compound  space group  theory  volume [Å³/atom]
LaMg2GaSn  I4mm, No. 107  r2SCAN  24.7